When an O atom (bonded to 1 Ga and 3 Zn; 2.65 Å from the defect) at an O vacancy holding one H (charge -1; as H on metal; the missing O was bonded to 2 In and 2 Zn; nearest metals Zn at 1.6 Å, Zn at 2.2 Å, In at 2.3 Å, In at 2.6 Å and Zn at 3.1 Å) in InGaZnO₄ in the amorphous state is calculated with r²SCAN (remark: such values missed their lab check; a learned potential made the glass; it may ionize in a larger cell; metals trap two of the electrons, and in HSE06 such forms are almost never as stable as charge +1; includes a lasting rearrangement of the glass), the quadrupole coupling C_Q of ¹⁷O is 2.60 MHz and the field-gradient asymmetry η is 0.21.